Relaxed structures from a DFT study of the reaction AlI3* → AlI2* + I* on Al-terminated θ-CuAl2(001) precovered with 2.2 Me-amd per nm²

They can include metastable forms and reference structures, such as a clean host or a free molecule. Learned potentials proposed many of the starting structures, and made any amorphous part.

A slab (Al80C16Cu30H36N8), relaxed in rev-vdW-DF2 with the first 60 atoms held:
170
Lattice="13.5152 0 0 0 13.5152 0 0 0 25" pbc="T T F"
Al 2.275 0.068 6
Al 5.474 0.428 6
Al 13.447 2.275 6
Al 3.131 2.635 6
Al 7.681 2.771 6
Al 10.88 3.131 6
Al 5.338 4.978 6
Al 8.537 5.338 6
Al 13.087 5.474 6
Al 2.771 5.834 6
Al 10.744 7.681 6
Al 0.428 8.041 6
Al 4.978 8.177 6
Al 8.177 8.537 6
Al 2.635 10.384 6
Al 5.834 10.744 6
Al 10.384 10.88 6
Al 0.068 11.24 6
Al 8.041 13.087 6
Al 11.24 13.447 6
Cu 0 0 7.218
Cu 9.461 1.352 7.218
Cu 5.406 2.703 7.218
Cu 1.352 4.055 7.218
Cu 10.812 5.406 7.218
Cu 6.758 6.758 7.218
Cu 2.703 8.109 7.218
Cu 12.164 9.461 7.218
Cu 8.109 10.812 7.218
Cu 4.055 12.164 7.218
Al 3.987 0.924 8.435
Al 7.186 1.284 8.435
Al 11.736 1.419 8.435
Al 1.419 1.779 8.435
Al 9.393 3.627 8.435
Al 12.591 3.987 8.435
Al 3.627 4.122 8.435
Al 6.826 4.482 8.435
Al 1.284 6.33 8.435
Al 4.482 6.69 8.435
Al 9.033 6.826 8.435
Al 12.232 7.186 8.435
Al 6.69 9.033 8.435
Al 9.889 9.393 8.435
Al 0.924 9.529 8.435
Al 4.122 9.889 8.435
Al 12.096 11.736 8.435
Al 1.779 12.096 8.435
Al 6.33 12.232 8.435
Al 9.529 12.591 8.435
Cu 0 0 9.653
Cu 9.461 1.352 9.653
Cu 5.406 2.703 9.653
Cu 1.352 4.055 9.653
Cu 10.812 5.406 9.653
Cu 6.758 6.758 9.653
Cu 2.703 8.109 9.653
Cu 12.164 9.461 9.653
Cu 8.109 10.812 9.653
Cu 4.055 12.164 9.653
Al 2.577 10.378 10.744
Al 11.242 13.403 10.743
Al 2.258 0.066 10.849
Al 13.417 2.276 10.792
Al 3.145 2.619 10.821
Al 7.679 2.812 10.762
Al 10.881 3.168 10.846
Al 8.525 5.369 10.824
Al 13.094 5.532 10.78
Al 2.823 5.823 10.793
Al 10.757 7.699 10.813
Al 4.979 8.154 10.841
Al 8.223 8.546 10.755
Al 5.825 10.714 10.768
Al 10.39 10.867 10.84
Al 0.04 11.218 10.801
Al 5.487 0.425 10.871
Al 5.358 4.981 10.859
Al 0.424 8.062 10.868
Al 8.004 13.119 10.861
Cu 9.486 1.424 12.078
Cu 1.347 4.032 12.093
Cu 6.773 6.782 12.133
Cu 3.995 12.165 12.106
Cu 13.507 13.444 12.139
Cu 5.46 2.699 12.194
Cu 10.791 5.463 12.157
Cu 2.696 8.091 12.18
Cu 12.148 9.453 12.15
Cu 8.135 10.873 12.156
Al 9.746 12.637 12.917
Al 11.778 1.456 13.038
Al 9.086 3.768 12.97
Al 3.636 4.255 13.004
Al 1.172 6.301 12.998
Al 9.11 7.206 12.993
Al 6.713 9.086 13.049
Al 4.202 9.87 12.951
Al 1.675 11.712 12.97
Al 3.887 0.958 13.076
Al 1.398 1.766 13.09
Al 12.579 3.983 13.076
Al 6.215 12.158 13.137
Al 7.312 1.316 13.173
Al 4.545 6.764 13.306
Al 12.138 7.215 13.298
Al 12.233 11.657 13.325
Al 6.564 4.652 13.423
Al 0.736 9.192 13.469
Al 10.036 9.748 13.455
N 7.697 0.711 15.046
H 9.315 2.044 15.102
N 6.076 12.565 15.06
H 10.757 5.77 15.214
N 4.851 6.861 15.237
N 12.114 7.361 15.244
H 4.196 11.666 15.154
N 6.199 4.952 15.328
H 3.385 8.329 15.284
N 12.072 11.664 15.285
H 0.231 12.919 15.333
N 0.386 8.874 15.388
N 10.209 10.241 15.371
H 6.893 3.005 15.57
H 8.591 8.929 15.554
C 8.856 1.279 15.743
H 2.014 10.159 15.656
C 6.966 13.322 15.71
C 5.03 11.894 15.835
H 9.629 0.512 15.933
C 5.588 5.985 15.927
C 11.212 6.447 15.951
C 4.09 7.857 15.981
C 12.943 8.126 15.963
C 11.075 11.079 15.965
C 12.888 12.668 15.972
H 12.329 0.091 16.148
C 6.756 3.905 16.183
C 9.126 9.664 16.176
C 1.256 9.653 16.272
H 5.378 10.939 16.269
H 4.727 8.659 16.399
H 10.388 6.979 16.46
H 8.389 10.423 16.497
H 7.744 4.176 16.601
H 4.636 12.538 16.637
H 8.582 1.753 16.701
H 11.744 5.825 16.691
H 3.502 7.407 16.799
H 0.707 10.446 16.806
H 13.279 12.317 16.94
H 6.077 3.638 17.011
H 1.775 9.026 17.016
H 9.495 9.127 17.066
C 7.171 13.155 17.198
C 5.719 6.153 17.424
C 10.915 11.44 17.427
H 8.24 13.028 17.418
C 12.822 8.105 17.47
H 10.848 12.534 17.538
H 6.634 12.288 17.593
H 6.836 0.537 17.744
H 5.692 7.214 17.701
H 6.659 5.727 17.791
H 11.787 7.928 17.784
H 13.437 7.292 17.892
H 13.162 9.042 17.922
H 10.03 10.994 17.884
H 4.892 5.653 17.957
H 11.795 11.123 18.008
